Computed values

Cd1 Na6 Sn2 in P6̄2m, hexagonal by DFT-r2SCAN → net moment 0.0 μB/atom
α-quartz germanium dioxide by r²SCAN+D4 → net moment 0.0 μB/atom
thallium oxychloride in R3̄m, rhombohedral by DFT-r2SCAN → net moment 0.0 μB/atom
I1 O5 Sc1 in P1̄, triclinic by DFT-r2SCAN → net moment 0.0 μB/atom
F2 Fe1 K1 O1 in Cm, monoclinic by r²SCAN+U → net moment 0.0 μB/atom
Cs4 Cu1 O3 in Immm, orthorhombic by r²SCAN+rVV10 → net moment 0.0 μB/atom
K1 O2 Pr1 in R3̄m, rhombohedral by DFT-HSE06 (remark: 4f moments left out) → net moment 0.0 μB/atom
Cr2 F3 O1 in C2, monoclinic by r²SCAN+U → net moment 0.0 μB/atom
Br6 K2 Mn1 Na1 in P2₁/c, monoclinic by r²SCAN+U → net moment 0.4 μB/atom
Ge2 Mn1 Na1 O6 in C2/c, monoclinic by r²SCAN+U → net moment 0.4 μB/atom
CrMo(PO4)2 in C2/m by DFT-r2SCAN → net moment 0.0 μB/atom
Br4 Fr2 Pd1 in P4/mmm, tetragonal by r²SCAN+rVV10 → net moment 0.0 μB/atom
Au1 Sb1 Te1 in P3m1, trigonal by r²SCAN+rVV10 → net moment 0.0 μB/atom
antifluorite Mg2Ge in Fm-3m by HSEsol → net moment 0.0 μB/atom
As1 Ca1 In2 P1 in P3̄m1, trigonal by r²SCAN+rVV10 → net moment 0.0 μB/atom
Br3 Cs1 In1 in Fm3̄m, cubic by HSEsol → net moment 0.0 μB/atom
F6 Mg1 Ni1 Rb2 in P4/mmm, tetragonal by r²SCAN+U → net moment 0.0 μB/atom
Pr2MgIrO6 in P21/c by DFT-r2SCAN (remark: 4f moments left out; the magnetic order is undecided) → net moment 0.1 μB/atom
W2Te3Se in Pmn21 by r²SCAN+rVV10 → net moment 0.0 μB/atom
F8 Fe3 in Amm2, orthorhombic by r²SCAN+U → net moment 0.0 μB/atom
mercury selenide in C2/c, monoclinic by r²SCAN+D4 → net moment 0.0 μB/atom
Cu1 Sb3 Ti2 in P4̄m2, tetragonal by DFT-r2SCAN → net moment 0.1 μB/atom
Sn2P2S6 in C2/m by r²SCAN+rVV10 → net moment 0.0 μB/atom
C1 Cl4 F4 Ta1 in P1, triclinic by r²SCAN+rVV10 → net moment 0.0 μB/atom